Computed values

According to HSE06 ΔSCF, a Si atom (bonded to 1 H at 1.59 Å and 3 Si at 2.32 to 2.36 Å; bonded to the added H; 6.3 Å into the Si from the interface) at interstitial H (charge +1; 7.3 Å into the Si from the interface) in a stack of SiO2 on Si(001) (model 2) (remark: atoms' shifts narrowly missed their lab check; one small model of the interface; the frozen core made Si's shifts 12% too large in test molecules) has a Si 2p XPS chemical shift from the mean binding energy inside the defect-free silicon of 1.14 eV.